## Mg4In2O7 in P-1
r²SCAN results
ρ$_{calc}$: 5.19 g/cm^3
atomization energy per atom: 4.90 eV per atom

## Al4 La1 Si3 in No. 63
r²SCAN results
ρ$_{calc}$: 3.58 g/cm^3
decomposition energy ΔE$_{d}$ (compound minus competing phases): 65 meV/atom
atomization energy per atom: 4.26 eV per atom
density of states at the Fermi energy: 0.35 per eV per atom

## Ca3 O5 Ti1 in No. 2
r²SCAN results
ρ$_{calc}$: 3.52 g/cm^3
decomposition energy ΔE$_{d}$ (compound minus competing phases): 86 meV/atom
atomization energy per atom: 6.06 eV per atom

## Au1 Mg1 O3 Y1 in No. 11
r²SCAN results
ρ$_{calc}$: 7.21 g/cm^3
decomposition energy ΔE$_{d}$ (compound minus competing phases): 130 meV/atom
atomization energy per atom: 5.49 eV per atom

## Mn5Si3C in P63/mcm
r²SCAN results
ρ$_{calc}$: 6.04 g/cm^3
decomposition energy ΔE$_{d}$ (compound minus competing phases): 91 meV/atom
atomization energy per atom: 4.44 eV per atom
density of states at the Fermi energy: 0.47 per eV per atom

## Ga2 O3 Sn1 in No. 12
r2SCAN+rVV10 results
ρ$_{calc}$: 6.32 g/cm^3
decomposition energy ΔE$_{d}$ (compound minus competing phases): 57 meV/atom
atomization energy per atom: 4.75 eV per atom
density of states at the Fermi energy: 0.08 per eV per atom

## Al2 Fe1 Ni1 S5 in No. 5
r2SCAN+rVV10 results
ρ$_{calc}$: 3.06 g/cm^3
decomposition energy ΔE$_{d}$ (compound minus competing phases): 65 meV/atom
atomization energy per atom: 4.50 eV per atom

## Cd1 Co3 S4 in No. 215
r²SCAN results
ρ$_{calc}$: 4.38 g/cm^3
decomposition energy ΔE$_{d}$ (compound minus competing phases): 48 meV/atom
atomization energy per atom: 3.92 eV per atom